- Li2BeCl4 (I-4): DFT-PBE theoretical band gap 6.0 eV